DFT results

Bi₂TeO₆ (space group Cmce), +2% uniaxial deformation along [010] | r2SCAN | strain energy 1.552 meV per atom | σ (uniaxial, tension positive) 2.240 GPa
BiAs₂Te₃ (space group P3̄m1), +1.2% [11̄00]/[0001] shear strain | r2SCAN+D3(BJ) | strain energy 0.414 meV per atom | shearing stress 0.390 GPa
Pd2Pt7AuAg (space group Cm), +0.5% biaxial strain in the (010) plane | EAM (force field) | strain energy 0.461 meV per atom | average in-plane stress (tensile positive) 0.965 GPa
Cs₂LiYI₆ (space group Fm3̄m), under uniaxial strain of +2% in the [110] direction, other dimensions fixed | PBEsol | strain energy 1.252 meV per atom | σ (uniaxial, tension positive) 0.498 GPa